DFT results

[DFT-LDA] ZnCuBa2 (No. 160): softest optical mode frequency at q = 0 (negative if unstable) = 50.01 1/cm